Computed values

When a bilayer of ZrSSe (S-Zr-Se from the bottom) on GaSe sliding from AbbA BaC to AbbA CbA stacking (sites lettered from the bottom, anions in capitals, strained to a common lattice) is calculated with optB86b-vdW (remark: not checked against measurements), the unit cell length a is 3.741 Å, the change in the potential step ΔV = V(vacuum above) − V(vacuum below) is 17.9 mV and the 2D ferroelectric polarization (half the magnitude of the out-of-plane dipole change per area on switching) is 0.079 pC/m.